Computed values

1. the gas-phase protolysis Al(CH3CH(CH3)O)(CH3)2 + CH3SH → Al(CH3S)(CH3)2 + CH3CH(CH3)OH: r²SCAN-D4//ωB97X-D3(BJ) (remark: the same calculation in ωB97M-V missed its lab check on activation energies; the saddle lies below the separated products) enthalpy of activation at 298 K (singlet pathway, from separated reactants) -39.5 kJ/mol
2. wurtzite AlN [P6_3mc, hexagonal], complex formed by a Sc substitutional on Al and interstitial N, Cs-symmetric defect, net charge -1: r²SCAN N–N bond length at the defect 1.483 Å, total spin moment m_spin 0 μB
3. cubic Zn4SeS3 [P-43m, cubic], C substitutional on Se, chemically ordered alloy: HSE (remark: the host's gap may be too narrow) trap level Et − Ev (1-/2-) 1.77 eV, trap depth Ec − Et (1-/2-) 1.26 eV
4. hexagonal GaN, complex formed by a B substitutional on Ga and a Li interstitial defect, charge +1, Cs symmetry, local vibrational mode: the 9th highest of 9, in a phonon gap: r²SCAN angle of the mode eigenvector to the crystallographic c axis at the defect's lithium atom 46 °
5. bare (-111) surface of monoclinic HfO2, surface Hf atom (bonded to 6 O, and to Co of the adsorbate; 1.1 Å below the adsorbate-free surface's top heavy atom) beside intact adsorbed CoCp(CO)2, adsorbate coverage of 0.76 per nm²: r²SCAN+rVV10 smallest bond length d(Hf–O) 2.05 Å, largest bond length d(Hf–O) 2.26 Å, distance from surface Hf to the bonded Co atom of the adsorbate 3.35 Å
6. hexagonal NbSi2 [P6_222, hexagonal], Ti substitutional on Nb: optB86b-vdW on r²SCAN geometries (remark: not checked against measurements) Ti impurity formation energy, referenced to bulk Ti and bulk Nb -0.11 eV
7. HfZrO4 [Pc, monoclinic], complex formed by an Al substitutional on Zr and a F substitutional on O, polar orthorhombic phase, Hf and Zr in alternate (001) planes, charge -1, spin 1/2, on the O site with 1 Hf and 2 Zr at a mean 2.11 Å, about C1 symmetry, nucleus: O with 2 Zr at 2.11 to 2.31 Å and 2 Hf at 2.13 to 2.18 Å, 2.31 Å from the atom with the most spin: r²SCAN on HSE06 geometries (remark: in a test radical the isotropic part was over 25% off the all-electron value) a_iso(¹⁷O) -13.7 MHz, A_dip(¹⁷O) (A∥ = A_iso + 2A_dip) -6.33 MHz
8. gallium zinc oxide (amorphous, 1 Ga per 1 Zn), 13 O atoms (those within 4 Å of the defect) at an O vacancy (charge 0; the missing O was bonded to 1 Ga and 2 Zn; nearest metals Ga at 1.5 Å, Zn at 1.8 Å, Zn at 2.1 Å, Ga at 2.8 Å and Ga at 3.3 Å): r²SCAN (remark: not checked against measurements; a learned potential made the glass) mean initial-state chemical shift in O 1s binding energy with respect to the same sites in the defect-free host 0.00 eV
9. bromellite (BeO), H interstitial defect, total magnetic moment 0 μB for q = +1 and 1 μB for q = 0, metastable configuration at q = 0: HSE (remark: one charge is never the lowest (negative U)) trap level Et − Ev (1+/0) 6.93 eV, trap depth Ec − Et (1+/0) 2.63 eV
10. monoclinic InGaZnO4 [P2/m, monoclinic], Au substitutional on Ga, Ga and Zn ordered in rows, charge -1, spin 1/2, about Cs symmetry, nucleus: Ga with 5 O at 1.91 to 1.97 Å, 3.12 Å from the atom with the most spin: HSE (remark: the isotropic part lacks core polarization) smallest-magnitude principal value of the ⁶⁹Ga hyperfine tensor -22.8 MHz, intermediate-magnitude principal value of the ⁶⁹Ga hyperfine tensor -24.2 MHz, principal value of A(⁶⁹Ga) with the greatest magnitude -24.8 MHz
11. amorphous InGaZnO_x (In/Ga/Zn molar ratio 5/1/6), In atom (bonded to 5 O and 1 H; to 5 O without the defect; 1.86 Å from the defect) at an O vacancy holding two H (charge 0; as two H on metals; the missing O was bonded to 4 Zn; nearest metals Zn at 1.9 Å, Zn at 1.9 Å, Zn at 1.9 Å, Zn at 2.2 Å and Ga at 3.5 Å): LAK on r²SCAN geometries (remark: such values missed their lab check, which had only other elements; a learned potential made the glass) QCC C_Q for In-115 -223 MHz
12. short-circuited Al(001)/BaTiO3(001)/Al(001) capacitor with a tetragonal P4mm film, 17 cation planes thick, ending in BaO, fcc Al strained to fit the film, started as one domain, polarity named as it started: RPBE on r²SCAN+rVV10 geometries (remark: the same calculation in HSE06 missed its lab check; the film split into two opposed domains, so its polarization and field are only means; an electrode reconstructed; sensitive to spin; carriers spilled into the film in r2SCAN+rVV10, so barriers and fields reflect a pinned band edge, not the interface; rough, as the potential in the film isn't linear) Φn (P pointing away from the interface) -0.39 eV, electron Schottky barrier height with polarization pointing toward the interface -0.41 eV, hole barrier height for polarization directed away from the interface 2.25 eV, hole Schottky barrier height with polarization pointing toward the interface 2.27 eV
13. Cl/NH-terminated β-Si3N4(0001) (6.0 Cl/nm², 6.0 NH/nm²), etch step (*N)2(*NH)SiCl + HCl(g) + H2O(g) → (*N)(*NH)SiCl2 + *NH + H2O(g) (HCl breaking the Si-N back bond (to *N), with H2O as the proton's relay), simulation box with 1.50 nm² in-plane area: HSE06-D3(BJ)//r²SCAN+rVV10 with a ωB97M-V cluster correction (remark: not checked against measurements) total adsorption energy of the two co-adsorbed reactants (negative for exothermic adsorption) -0.51 eV
14. N2H4 adsorbed on Rh(100): RPBE//rev-vdW-DF2 (remark: the same calculation in rev-vdW-DF2 missed its lab check) ΔE_ads (negative for stable adsorption) -0.76 eV, energy of formation from NH3(g) and H2(g) 1.26 eV
15. 4H-SiC, complex formed by a Mg substitutional on Si and a vanadium substitutional on Si, 4H polytype, charge 0, spin 1/2, on the hexagonal site of Si and the quasi-cubic site of Si, about C1 symmetry, nucleus: C with 4 Si at 1.88 to 1.90 Å, 2.89 Å from the atom with the most spin: r²SCAN on HSE06 geometries (remark: in a test radical the isotropic part was over 25% off the all-electron value) isotropic ¹³C hyperfine coupling constant 17.7 MHz, b(¹³C) (where A∥ = a + 2b) 9.51 MHz
16. indium gallium oxide (amorphous, 2 In per 1 Ga), O atom (bonded to 2 In and 1 Ga; 2.67 Å from the defect) at interstitial H (charge +1; as a hydroxyl; nearest metals In at 2.5 Å, In at 2.7 Å, Ga at 2.7 Å, In at 2.7 Å and In at 2.9 Å): HSE06 on r²SCAN geometries (remark: such values missed their lab check; a learned potential made the glass) electric quadrupole coupling constant C_Q of the O-17 nucleus 5.53 MHz